Calculated properties

- Cs1 F2 K1 in P4/mmm: PET-OMAD-S (machine-learned potential) (remark: doubtful: the cell and its end members may not have kept one structure) excess enthalpy over a mechanical mixture of Fm-3m CsF and Fm-3m KF 48.17 meV atom⁻¹